First-principles data

With DFT-r2SCAN, we obtain for Ge₂Ni₃Pd₂PtSi in Pm, no. 6 (remark: doubtful: it includes the strain energy of another functional's geometry) a mixing energy relative to Pt₃Ni₃Ge₂Si and Pd₃Ni₃Ge₂Si in the Pm structure of -14.55 meV atom⁻¹.